Calculated properties

* Pd2PuSi2 [I4/mmm]: PBEsol (remark: not the ground state) magnetic moment 1.0 μ_B/atom
* TaNbMo2 [P4/mmm], (110) surface, 9.0 Å film: optB88-vdW work function φ 4.7 eV
* SnCdAg2S2Se2 [C2], neutral interstitial Sn, 32-atom simulation cell, with respect to the elemental phases: rev-vdW-DF2 (remark: doubtful: it includes the strain energy of another functional's geometry) formation energy E_f 0.9 eV
* Sc2In3GaN6 [C2/m], neutral In vacancy (site 2 of 2), 36-atom cell, from the pure elements: MACE-MPA-0 (machine-learned potential) formation energy E_f 1.3 eV
* Ni5AsSe2 [Fmmm]: r²SCAN+D3(BJ) volume 14 Å^3/atom
* layered lithium niobite, Co substituting for Nb, Co doping level: 5.56%: PBEsol net spin magnetisation per cell 3.999 μB, maximum spin magnetic moment on a single atom 2.393 μB
* Sn2CuPd9 [P4/mmm], In substituting for Pd (site 1 of 4), 1 in every 18 substituted: PBEsol substitution energy -1.7 eV
* YRu2Ga2B [P4/mmm], Co substituting for Ru, 1 in 8: PBEsol N(E) within ~0.4 eV of E_F 0.398 states/eV per atom
* La8AuZn2 [P-1], neutral Au-on-Zn antisite, 33-atom cell: r²SCAN+D3(BJ) N(E) within ~0.4 eV of E_F 1.020 states/eV per atom
* Al3IrHf2 [R-3m], neutral Hf antisite on the Al site, 24-atom host supercell: HSE06 N(E) within ~0.4 eV of E_F 0.505 states/eV per atom
* Cs4AuCuAs2 [C2/m], neutral Cu vacancy, 32-atom cell: HSE06 calculated widest band gap in the vicinity of the Fermi level 0.744 eV, net spin magnetisation per cell 1 μB, maximum spin magnetic moment on a single atom 0.197 μB
* ZrHf2Sc2 [R-3m]: r2SCAN N(E) within ~0.4 eV of E_F 1.409 states/eV per atom
* Rb2Te5 [C2/m], (001) surface, 10.2 Å film: HSE12 calculated E_gap 1.5 eV
* SnSrF6 [P312], Sb substituting for Sn, 1 in every 6 substituted: HSE06 a-axis lattice constant 5.572 angstrom, c 5.305 angstrom, mean dopant-site bond length (CN = 6) 2.033 angstrom, ΔV_atom/V_atom 0.771 %
* PtIr2Fe(100) surface [I-4m2], film thickness 7.6 Å: HISS (remark: doubtful: it includes the strain energy of another functional's geometry) γ_surf 2.7 J m⁻²
* Co2LaBaO5 [P4/mmm]: PBEsol magnetic moment 0.4 μ_B/atom
* Ca3YHf2As6 [C2/m], (010) surface, 5.9 Å film: r2SCAN average nearest-neighbor distance ⟨d_NN⟩ 2.716 angstrom, separation of the film's two opposite outermost atomic planes 4.500 angstrom, shortest nearest-neighbor distance 2.602 angstrom
* Al3InP4 [Pm], B substituting for Al (site 2 of 3), 1 in every 12 substituted: DD-RSH-CAM calculated widest band gap in the vicinity of the Fermi level 2.235 eV, calculated electronic gap between occupied and empty levels 2.235 eV
* Fe2HfSr3O9 [P-3m1]: SCAN+rVV10 N(E) within ~0.4 eV of E_F 0.091 states/eV per atom, near-E_F spin polarization 66.16 %, maximum spin magnetic moment on a single atom 3.434 μB
* SnPS3 [R-3]: rev-vdW-DF2 harmonic mean of the directional hole effective masses 0.702 m_0
* alumina (Al2O3) [P2_1/c], P substituting for O (site 1 of 3), P doping level: 4.17%: HSE06 calculated widest band gap in the vicinity of the Fermi level 1.705 eV, calculated electronic gap between occupied and empty levels 1.369 eV, net spin magnetisation per cell 1 μB, maximum spin magnetic moment on a single atom 0.336 μB [experiment: undoped Al2O3 (phase not stated): band gap 8.7 eV (approximate value)]
* GaFe2Mn(010) surface [Immm], film thickness 10.0 Å: PBEsol magnetic moment 1.6 μ_B/atom
* ZrY5Sb6 [C2/m], neutral missing Y atom (site 1 of 3), 36-atom host supercell: v2-sregTM N(E) within ~0.4 eV of E_F 0.235 states/eV per atom
* Cd3Gd(10-10) surface [P6_3/mmc], film thickness 11.4 Å: PBEsol (remark: doubtful) N(E) within ~0.2 eV of E_F 1.129 states/eV per atom
* NbBaP2O8 [C2/m]: rMS-RPBEl N(E) within ~0.4 eV of E_F 0.416 states/eV per atom
* La2Pd3AuP4 [P-4m2], neutral P-on-Pd antisite (4-fold site), 40-atom cell, from the pure elements: vdW-DF3-opt2 (remark: doubtful: it includes the strain energy of another functional's geometry) formation energy E_f 2.1 eV
* Co2ZrMg(110) surface [Fm-3m], film thickness 6.5 Å: r2SCAN work function φ 4.1 eV
* ScHf2NbO8 [C2]: DSH calculated widest band gap in the vicinity of the Fermi level 5.843 eV, calculated electronic gap between occupied and empty levels 5.843 eV
* inverse Heusler AlCoFe2(110) surface, film thickness 8.0 Å: PBEsol N(E) within ~0.2 eV of E_F 0.903 states/eV per atom, near-E_F spin polarization -42.92 %, maximum spin magnetic moment on a single atom 2.565 μB
* Ir7Zn [Fm-3m], neutral C interstitial, 32-atom cell, Ir-rich: SCAN+rVV10 (remark: doubtful: it includes the strain energy of another functional's geometry) formation energy E_f 1.4 eV
* Fe4MnSc [F-43m], Os substituting for Fe, 1 in every 16 substituted: PBEsol N(E) within ~0.4 eV of E_F 1.002 states/eV per atom, near-E_F spin polarization 25.23 %, net spin magnetisation per cell 37.42 μB, maximum spin magnetic moment on a single atom 3.254 μB
* dichromium boride (Cr2B) [Fddd], (010) surface, film thickness 7.3 Å: PBEsol N(E) within ~0.2 eV of E_F 1.136 states/eV per atom